* amorphous Hf<sub>0.44</sub>Zr<sub>0.38</sub>Y<sub>0.18</sub>O<sub>x</sub>: r2SCAN+rVV10 (remark: a learned potential made the glass) mean Z*_Hf 5.00 e, mean Z*_O -2.53 e, mean Z*_Y 3.96 e, mean Z*_Zr 5.05 e
* amorphous P2O5: r2SCAN+rVV10 (remark: a learned potential made the glass) mean Z*_O -1.42 e, mean Z*_P 3.55 e